First-principles data

With rev-vdW-DF2, we obtain for the band of the O-H stretch of OH bonded to Hf (the 3rd highest in wavenumber of 3 such; one mode per cell) at the reacting site before the step Hf-O-H* + ZnEt2 → Hf-O-ZnEt* + C2H6 (earlier: HfCl4 binds at O-H and loses Cl as HCl, then H2O replaces the grafted group's Cl with OH, releasing HCl (three times)) on α-cristobalite SiO$_2$(101) slab bearing 4.9 single silanols (≡Si-OH) per square nanometer of surface (supercell cross-section 1.6 nm²) (remark: not checked against measurements) an IR band intensity per simulation cell (electric field along the surface normal) of 18 km/mol.